DFT results

crystal & space group & functional & r²SCAN bandgap including SOC [eV] & experimental value \\
\hline
RbZnScSe$_3$ & No. 63 & r²SCAN with spin–orbit coupling & 1.88 & - \\
Cs$_3$Pb$_2$Br$_4$Cl$_3$ & No. 44 & r²SCAN with spin–orbit coupling & 1.53 & - \\
cubic Ag2O & Pn-3m & r²SCAN with spin–orbit coupling & 0.10 & band gap = 1.46 eV \\
CaB$_{12}$H$_{12}$ & No. 15 & r²SCAN with spin–orbit coupling & 5.53 & - \\
C18H10BF2N3 & P-1 & r²SCAN with spin–orbit coupling & 1.52 & - \\
K$_3$SbBr$_2$F$_6$ & No. 12 & r²SCAN with spin–orbit coupling & 2.91 & - \\
NaBi$_3$O$_4$At$_2$ & No. 38 & r²SCAN with spin–orbit coupling & 0.68 & - \\
C8H6O2 & P21/c & r²SCAN with spin–orbit coupling & 2.83 & - \\
CsK2As & Fm-3m & r²SCAN with spin–orbit coupling & 1.58 & - \\
C$_8$H$_7$CdFO$_6$ & No. 2 & r²SCAN with spin–orbit coupling & 3.77 & - \\
Sr$_2$AcTaN$_4$ & No. 31 & r²SCAN with spin–orbit coupling & 1.87 & - \\
Na$_2$LaScTe$_4$ & No. 10 & r²SCAN with spin–orbit coupling & 1.08 & - \\